formula & system & method & remark & result \\
\hline
(101)-oriented alpha-cristobalite SiO₂ with a silanol number of 4.9 OH/nm2 (all single silanols) & reaction O-Si(NMe2)3* + H2O → O-Si(NMe2)2(OH)* + HNMe2 (co-reactant's ligand exchange; following O-H* + Si(NMe2)4 → O-Si(NMe2)3* + HNMe2; the grafted Si is bonded to one O of the surface), A_cell = 1.63 nm² & transition-state theory on HSE06-D3(BJ)//r2SCAN+rVV10 with a CCSD(T) cluster correction & r2SCAN+rVV10 missed its lab check on barriers & log10 of the rate constant (s⁻¹) for reaction from the adsorbed state at 300 °C 0.2; log10 of the rate constant (s⁻¹) for reaction from the adsorbed state at 400 °C 1.8 \\
2×1-reconstructed Ge(100) with OH and H sharing each dimer and no alternation of the OH side along the row & reaction O-H* + SiCl4 → O-SiCl3* + HCl (first ligand exchange), in-plane supercell area 1.28 nm² & transition-state theory on ωB97M-V//r2SCAN+rVV10 with a CCSD(T) cluster correction & r2SCAN+rVV10 missed its lab check on barriers; this method's largest rise lies between other states & log10 of the rate constant in s⁻¹ from the adsorbed state at 300 °C 10.7; log10 of the rate constant in s⁻¹ from the adsorbed state at 400 °C 11.1 \\
amorphous Si₃N₄ surface with 4.3 F/nm² and 4.3 NH/nm² & etch step (*N)3SiF + Cl(g) → (*N)2SiClF + *N• (Cl• breaking the Si-N back bond, from the Si side), initial Si coordination: F at 1.58, N at 1.73, N at 1.77, N at 1.80 Å, bond broken: 1.80 Å, lateral cell area 1.16 nm² & transition-state theory on rev-vdW-DF2//r2SCAN+rVV10 & r2SCAN+rVV10 missed its lab check on barriers; a barrierless path may exist; a lower path may exist; for an etchant aimed at that atom, though a free one may go elsewhere; its edge-sharing tetrahedra may be unusually reactive; one patch of a glass that a learned potential made; one site of one small amorphous model; semilocal DFT tends to lower or remove radicals' barriers; the surface is metastable, as it has a lower form & log10 of the rate constant in s⁻¹ for reaction from the adsorbed state at 25 °C 7.4; log10 of the rate constant in s⁻¹ for reaction from the adsorbed state at 250 °C 9.8; log10 of the rate constant in s⁻¹ for reaction from the adsorbed state at 600 °C 11.1 \\
Si(100)-(2×1):Cl with one Cl per dimer atom & etch step (*Si)2(*SiCl)SnCl → the surface without it + SnCl2(g) (SnCl2 leaving, with its neighbour's Cl; Sn in place of the reacting Si atom), A_cell = 1.18 nm² & transition-state theory on rev-vdW-DF2//r2SCAN+rVV10 & r2SCAN+rVV10 missed its lab check on barriers; a structure isn't fully relaxed; for the first to leave a perfect terrace; the products lie above the transition state; the saddle may be that of another motion & log10 rate constant for passage through the transition state (s⁻¹, T = 25 °C) -39.9; log10 rate constant for passage through the transition state (s⁻¹, T = 250 °C) -16.3; log10 rate constant for passage through the transition state (s⁻¹, T = 600 °C) -3.7 \\
hydroxylated monoclinic HfO₂(1̄11) surface bearing 2.3 terminal OH and 2.3 bridging OH per nm² & reaction O-H* + TiF4 → O-TiF3* + HF (first ligand exchange), A_cell = 1.31 nm² & transition-state theory on HSE06-D3(BJ)//r2SCAN+rVV10 & r2SCAN+rVV10 missed its lab check on barriers & log10 of the rate constant (s⁻¹) for reaction from the adsorbed state at 100 °C 1.1; log10 of the rate constant (s⁻¹) for reaction from the adsorbed state at 200 °C 3.6; log10 of the rate constant (s⁻¹) for reaction from the adsorbed state at 300 °C 5.2; log10 of the rate constant (s⁻¹) for reaction from the adsorbed state at 400 °C 6.4 \\